Computed values

1. Pnma IrSi(011) on P63mc BeO(10-10): r2SCAN+rVV10 with HSE06 band edges (remark: this method failed a lab check: a barrier's change between two metals on one substrate) Ec − EF at the interface 4.99 eV, EF − Ev at the interface 4.60 eV
2. Pm-3m TmMg(110)/P4_2/mnm TiO2(110) stack: r2SCAN+rVV10 with HSE06 band edges (remark: this method failed a lab check: a barrier's change between two metals on one substrate; 4f levels left out) Ec − EF at the interface 0.353 eV, EF − Ev at the interface 3.02 eV
3. HfB2 on a GaP(001) substrate: r2SCAN with HSE06 band edges (remark: this method failed a lab check: a barrier's change between two contacts on one III–V crystal; this method failed a lab check: a barrier's change between two nitrides or other such compounds on Si or Ge) Ec − EF at the interface 0.999 eV, EF − Ev at the interface 1.24 eV
4. Pm-3m YZn(111) on R-3m B(10-11): r2SCAN+rVV10 with HSE06 band edges (remark: this method failed a lab check: a barrier's change between two metals on one substrate) Ec − EF at the interface 0.911 eV, EF − Ev at the interface 1.14 eV
5. Yb3Si5 on an InGaAs2(110) substrate: r2SCAN with HSE06 band edges (remark: this method failed a lab check: a barrier's change between two contacts on one III–V crystal; this method failed a lab check: a barrier's change between two nitrides or other such compounds on Si or Ge) Ec − EF at the interface -0.302 eV, EF − Ev at the interface 0.821 eV
6. Ru on an AlSb(001) substrate: r2SCAN with HSE06 band edges (remark: this method failed a lab check: a barrier's change between two contacts on one III–V crystal; this method failed a lab check: a barrier's change between two nitrides or other such compounds on Si or Ge) Ec − EF at the interface 0.914 eV, EF − Ev at the interface 0.657 eV
7. Fm-3m Au(110)/I-43d Bi4Ge3O12(110) stack, lattice match 3: r2SCAN+rVV10 with HSE06 band edges (remark: this method failed a lab check: a barrier's change between two metals on one substrate) Ec − EF at the interface 2.56 eV, EF − Ev at the interface 2.02 eV
8. W on a BeTe(001) substrate: r2SCAN with HSE06 band edges (remark: this method failed a lab check: a barrier's change between two contacts on one III–V crystal; this method failed a lab check: a barrier's change between two nitrides or other such compounds on Si or Ge) Ec − EF at the interface 2.29 eV, EF − Ev at the interface 0.122 eV